1. Ni7Pt5 (P1): DFT (r2SCAN) nearest neighbours (Ni–Pt) 2.50 Å, nearest neighbours (Ni–Ni) 2.55 Å
2. C16H13ClO3 (P-1): r2SCAN+rVV10 electron density of states mass 6.0 m_e, effective density of conduction states at 300 K 3.7e+20 per cm³, distance to the next conduction band 0.03 eV, hole mass 8.0 m_e, hole density of states mass 8.7 m_e, effective density of valence states at 300 K 6.5e+20 per cm³
3. SrSc4Te6 (Cmcm, No. 63): r2SCAN+rVV10 mean Bader charge (Sr) 1.47 e, mean Bader charge (Sc) 1.61 e, mean Bader charge (Te) -1.32 e
4. SnB4S7 (Pmn21, No. 31): DFT (r2SCAN) gap slope with pressure -13.7 meV/GPa, calculated gap slope with log volume 0.81 eV, calculated least direct gap slope with log volume 0.14 eV, hydrostatic bulk modulus 58.8 GPa